Sc₃CO₂ (001) surface (space group Immm, #71) by r²SCAN -> surface energy 1.35 J/m²
BiIn₂Te₄ (space group I4/m, #87) by r2SCAN+rVV10 -> formation energy -0.30 eV per atom